DFT results

At the r2SCAN meta-GGA level, GePN<sub>3</sub> in Cc shows a net magnetization of 0.00 μB/atom. At the GGA-PBEsol level, Li3B2C6 in Fmm2 shows a net magnetization of 0.00 μB/atom. According to HSE06 hybrid DFT, PtGaS in P2<sub>1</sub>/c has a net magnetization of 0.00 μB/atom. At the r2SCAN meta-GGA level, Ba<sub>4</sub>Bi<sub>3</sub>SiO<sub>12</sub> in R-3 shows a net magnetization of 0.00 μB/atom.